compound & case & functional & remark & overall energy barrier, desorption included (largest energy rise from any state to any later state) [eV] \\
\hline
fluorine-terminated m-HfO$_2$($\bar{1}$11) with a F surface density of 18.3 nm⁻² & ligand transfer F* + CCl4 → Cl* + CFCl3, which hands Cl to a top Hf atom (originally bonded to 5 F and 3 O), simulation cell with a 1.31 nm² cross-section parallel to the surface & ωB97M-V//r2SCAN+rVV10 & r2SCAN+rVV10 missed its lab check on barriers; a lower path may exist; other bonds change too; the product has a lower form; the starting site has a lower form; the surface is metastable, as it has a lower form & 1.50 \\